compound	space group	theory	result
Ac$_{3}$NpP$_{2}$N$_{8}$	P$\bar{3}$m1	r²SCAN	electrons per atom (filled shells, Np 5f) 3.8; band centre from the valence band top (filled shells, Np 5f) -1.94 eV; electrons per atom (filled shells, P 3p) 1.1; band centre from the valence band top (filled shells, P 3p) -5.56 eV; electrons per atom (filled shells, N 2p) 4.0; band centre from the valence band top (filled shells, N 2p) -3.28 eV
Cs$_{2}$NaVBr$_{6}$	Fm$\bar{3}$m	r²SCAN+U+rVV10	calculated band gap 1.4 eV